At the RPBE on rescaled r2SCAN geometries level, cleavage through a sheet of Cu on Ir sites in the (111) plane of Ir (Fm-3m) (3.91 Cu per nm² or 1 per 4 primitive cells of the plane, neutral cell, cut between atomic planes 2.22 Å apart) (remark: not checked against measurements) shows a relaxed cleavage energy (sum over both faces) of 4.00 J/m².
At the DFT-r2SCAN level, brittle cleavage along a (100) sheet of Si solutes occupying Mo lattice sites in Mo (Im-3m) (2.52 Si atoms/nm² (1 per 4 primitive surface cells), charge-neutral supercell, cleaved between atomic layers 1.58 Å apart) (remark: not checked against measurements; r2SCAN probably overstates the clean faces' magnetism) shows a relaxed cleavage energy (sum over both faces) of 6.27 J/m².